Computed values

DFT (PBEsol) gives a (100)-oriented orthorhombic ordered Ge0.5Sn0.5O2 surface (Cmmm) (film thickness 9.8 Å) a conduction band minimum below the vacuum level of 7.3 eV.
DFT (PBEsol) predicts that a film, in (110) orientation, of InAs (indium(III) arsenide) (approximately 11 Å thick) has a conduction band minimum below the vacuum level of 4.2 eV.